First-principles data

PBE gives ordered In0.25Ga0.75Sb in P-43m (remark: doubtful: the k-mesh, or the interpolation on it, may be too coarse) an elastic Debye temperature of 190.5 K.

MACE-MPA-0 (machine-learned potential) predicts that InAl4P3As2 in Imm2 has an elastic Debye temperature of 390.9 K.

PBEsol predicts that Sc2InAlN4 in R-3m has an elastic Debye temperature of 708.8 K.

r²SCAN predicts that ordered Mg0.75Cd0.25O in Pm-3m has an elastic Debye temperature of 671.7 K.

MACE-MPA-0 (machine-learned potential) predicts that ordered In0.6Ga0.4As0.8Sb0.2 in Imm2 has an elastic Debye temperature of 225.1 K.

MACE-MPA-0 (machine-learned potential) gives Ba3B6Sn2O16 in P-1 an elastic Debye temperature of 370.4 K.

PBE gives HfPdBi in I4mm an elastic Debye temperature of 170.0 K.

PBEsol predicts that Na2HF in P4/mmm has an elastic Debye temperature of 486.7 K.

MACE-MPA-0+D3(BJ) (machine-learned potential) predicts that Ba3Zr2TiO9 in P-3m1 has an elastic Debye temperature of 527.7 K.

LDA predicts that Ba2ZrTiO6 in Fm-3m has an elastic Debye temperature of 587.6 K.

CHGNet 0.3.0 (machine-learned potential) gives TaNb2VO8 in P-1 an elastic Debye temperature of 384.5 K.

PBEsol predicts that Cd2HgF6 in Immm has an elastic Debye temperature of 264.1 K.

PET-OMAD-S (machine-learned potential) gives Ag4Al3In in P-6m2 an elastic Debye temperature of 219.3 K.

MACE-MPA-0+D3(BJ) (machine-learned potential) predicts that GaP3O9 (gallium metaphosphate) in Cc has an elastic Debye temperature of 559.0 K.

PET-MAD-S 1.6+D3(BJ) (machine-learned potential) predicts that Ge2Hf3SiN8 in Pm has an elastic Debye temperature of 306.4 K.

PBE gives CuGaPCl in R3m an elastic Debye temperature of 321.6 K.

r²SCAN gives ordered Ba0.5Sr0.5Hf0.5Ti0.5O3 in Pmm2 an elastic Debye temperature of 525.4 K.

EAM (force field) predicts that ordered AlW0.5Mo1.5 in P2/m has an elastic Debye temperature of 356.8 K.

LDA predicts that MgPbSeTe in R3m has an elastic Debye temperature of 229.7 K.

r²SCAN predicts that ordered In0.5Al0.5As0.5Sb0.5 in Pm has an elastic Debye temperature of 269.0 K.

CHGNet 0.3.0 (machine-learned potential) gives ordered LiTa0.5Nb0.5O3 in R3 an elastic Debye temperature of 442.8 K.

SevenNet-l3i5 (machine-learned potential) gives HgZn2O3 in Cm an elastic Debye temperature of 246.3 K.

MACE-MPA-0 (machine-learned potential) gives PdIn4 in Ccce an elastic Debye temperature of 102.2 K.

PBEsol predicts that ThPd in Pnma has an elastic Debye temperature of 157.0 K.

SevenNet-0 (machine-learned potential) gives In3PAsSb in Imm2 an elastic Debye temperature of 181.1 K.

PET-OMat-S (machine-learned potential) gives Fe2CoPd in Pmma an elastic Debye temperature of 349.4 K.

PET-OMAD-S (machine-learned potential) predicts that K4Ag2AsP in Amm2 has an elastic Debye temperature of 206.0 K.

MACE-MPA-0 (machine-learned potential) predicts that Co3Ag in Pm-3m has an elastic Debye temperature of 400.4 K.

SevenNet-0 (machine-learned potential) predicts that PbFe2S3 in Cmcm (remark: doubtful: it relaxed to a cell whose proportions differ from the given one's by over 8%) has an elastic Debye temperature of 177.6 K.

PET-OMAD-S (machine-learned potential) gives Zn7Ag in P-6m2 an elastic Debye temperature of 298.1 K.

PBEsol gives InAl2N3 in Cmc21 an elastic Debye temperature of 614.6 K.

SevenNet-l3i5 (machine-learned potential) gives PdIr3Co12 in P-6m2 an elastic Debye temperature of 364.7 K.